Crystal & System & Theory & Remark & Result \\
\hline
a-InGaZnO (In:Ga:Zn = 3:2:1) & O atom (of a hydroxyl; neighbours Ga at 1.89 Å (which has 4 O), In at 2.22 Å (6 O); H at 0.970 Å; 0.97 Å from the defect) at an O vacancy holding two H (charge +2; as one H on metal and a hydroxyl; the missing O was bonded to 1 In, 1 Ga and 1 Zn; nearest metals Zn at 1.9 Å, Ga at 1.9 Å, In at 2.3 Å, Ga at 3.3 Å and In at 3.7 Å) & LAK on r2SCAN geometries & such values missed their lab check; a learned potential made the glass; the sign means little, as η is near 1 & ¹⁷O quadrupole coupling C_Q (eQV_zz/h) 6.55 MHz; asymmetry parameter η of the electric field gradient tensor 0.91 \\
amorphous In-Ga oxide (In:Ga = 3:1) & O atom (bonded to 2 In and 1 Ga; to 1 In and 2 Ga without the defect; 2.55 Å from the defect) at interstitial H (charge +1; as a hydroxyl; nearest metals Ga at 2.5 Å, In at 2.5 Å, Ga at 2.7 Å, In at 2.7 Å and Ga at 3.0 Å) & r2SCAN meta-GGA & such values missed their lab check; a learned potential made the glass; includes a lasting rearrangement of the glass & ¹⁷O quadrupole coupling C_Q (eQV_zz/h) 5.31 MHz; asymmetry parameter η of the electric field gradient tensor 0.56 \\
amorphous In2O3 & O atom (bonded to 3 In; 2.69 Å from the defect) at interstitial H (charge -1; as a hydroxyl; nearest metals In at 2.6 Å, In at 2.7 Å, In at 2.8 Å, In at 3.5 Å and In at 3.6 Å) & HSE06 on r2SCAN geometries & such values missed their lab check; a learned potential made the glass; the structure isn't a minimum in HSE06; it may ionize in a larger cell; metals trap two of the electrons, and in HSE06 such forms are almost never as stable as charge +1; includes a lasting rearrangement of the glass & ¹⁷O quadrupole coupling C_Q (eQV_zz/h) 5.76 MHz \\
amorphous In-Zn-O with In:Zn = 1:1 & O atom (bonded to 1 In and 2 Zn; 2.96 Å from the defect) at an O vacancy (charge +2; the missing O was bonded to 4 In; nearest metals In at 2.6 Å, In at 2.7 Å, In at 2.7 Å, In at 2.8 Å and Zn at 3.4 Å) & r2SCAN meta-GGA & such values missed their lab check; a learned potential made the glass; includes a lasting rearrangement of the glass; the sign means little, as η is near 1 & ¹⁷O quadrupole coupling C_Q (eQV_zz/h) -3.33 MHz; asymmetry parameter η of the electric field gradient tensor 0.92 \\